| Crystal | Case | Functional | Remark | Mean ICOHP of the intact Si–N back bonds before modification, for surface Si bonded to 1 Br of the added atoms [eV] | Mean ICOHP of remaining silicon–nitrogen back bonds after the modification at surface Si attached to 1 added Br [eV] |
|---|---|---|---|---|---|
| β-Si3N4(0001) with surface densities of 6.0 nm⁻² OH and 6.0 nm⁻² NH, following replacement of 4.0 nm⁻² OH with Br | 1.50 nm² cell | r2SCAN+rVV10 | from a provisional projection; the starting surface has a lower form | -8.18 | -8.15 |